Simulation summary

Within DFT-PBEsol, ZrNb2 [Fd-3m] (on the lattice of ZrV2) is found to have a density of states within about 0.2 eV of the Fermi energy of 1.244 states/eV per atom.
Within r2SCAN+SOC, hexagonal InBiS2 [P-6m2, No. 187] is found to have a density of states within about 0.2 eV of the Fermi energy of 0.192 states/eV per atom and a mean magnitude of the group velocity on the Fermi surface of 3.999 10⁵ m/s.
cubic Ti3Sn [Pm-3m, No. 221] (-1.5% uniaxial strain along [001]) was studied in DFT-PBE, where its density of states within about 0.2 eV of the Fermi energy equals 1.427 states/eV per atom, its mean magnitude of the group velocity on the Fermi surface equals 1.816 10⁵ m/s, its strain energy per atom equals 0.462 meV atom⁻¹ and its σ_uniaxial (tensile > 0) equals -0.399 GPa.
Within optB88-vdW, rhombohedral InGaNAs [R3m, No. 160] is found to have a density of states within about 0.2 eV of the Fermi energy of 0.301 states/eV per atom.
cubic Ta6GaAl [Pm-3, No. 200] (on the lattice of Mo6GaAl) was studied in DFT-PBEsol, where its density of states within about 0.2 eV of the Fermi energy equals 1.112 states/eV per atom.
Within rVV10, hexagonal PdNiSi [P-62m, No. 189] (+2% biaxial strain in the (11-20) plane) is found to have a density of states within about 0.2 eV of the Fermi energy of 0.257 states/eV per atom.
Within DFT-r2SCAN, tetragonal W7Mo [P-4m2, No. 115] is found to have a density of states within about 0.2 eV of the Fermi energy of 0.350 states/eV per atom.
tetragonal Fe3Pt2Ni3 [P-4m2, No. 115] was studied in DFT-PBEsol, where its density of states within about 0.2 eV of the Fermi energy equals 0.974 states/eV per atom, its spin polarization around the Fermi energy equals -59.33 % and its highest spin moment of any atom equals 2.841 μ_B.
cubic Sr2MgReS6 [Fm-3m, No. 225] (started as I4/mmm) was studied in DFT-PBEsol, where its density of states within about 0.2 eV of the Fermi energy equals 0.646 states/eV per atom and its ΔE (vs. Fm-3m phase) equals 0.00 meV atom⁻¹.
Within PBE+SOC, moncheite (PtTe2) (-0.5% biaxial strain in the (10-10) plane) is found to have a density of states within about 0.2 eV of the Fermi energy of 0.431 states/eV per atom and a mean magnitude of the group velocity on the Fermi surface of 5.063 10⁵ m/s.
rhombohedral In2AsSb [R-3m, No. 166] (-1% biaxial strain in the (10-10) plane) was studied in DFT-PBE, where its density of states within about 0.2 eV of the Fermi energy equals 0.543 states/eV per atom, its strain energy per atom equals 1.201 meV atom⁻¹ and its mean biaxial stress (tension positive) equals -0.684 GPa.
Within optB88-vdW, orthorhombic Pb2TeS [Ima2, No. 46] (on the lattice of Hg2TeS) is found to have a density of states within about 0.2 eV of the Fermi energy of 0.268 states/eV per atom.
TiMo [P4/mmm] (on the lattice of TiAl) was studied in DFT-PBEsol, where its density of states within about 0.2 eV of the Fermi energy equals 1.529 states/eV per atom and its mean magnitude of the group velocity on the Fermi surface equals 3.819 10⁵ m/s.
Within WC, rhombohedral RuNiSi4 [R-3m, No. 166] (at 3 GPa) is found to have a density of states within about 0.2 eV of the Fermi energy of 0.342 states/eV per atom.
MnRh [Pm-3m] (+1% biaxial strain in the (001) plane) was studied in DFT-PBE, where its density of states within about 0.2 eV of the Fermi energy equals 0.774 states/eV per atom, its spin polarization around the Fermi energy equals 77.62 %, its highest spin moment of any atom equals 3.414 μ_B, its strain energy per atom equals 2.586 meV atom⁻¹ and its mean biaxial stress (tension positive) equals 2.506 GPa. When unstrained MnRh (tetragonal CuAu (L1_0) type, P4/mmm) is measured, the ordered moment is 2.3 μB (for Mn, 77 K, neutron diffraction).
Within rSCAN, orthorhombic Hf2ZrVSi4 [Pmmm, No. 47] (at 12 GPa) is found to have a density of states within about 0.2 eV of the Fermi energy of 0.511 states/eV per atom.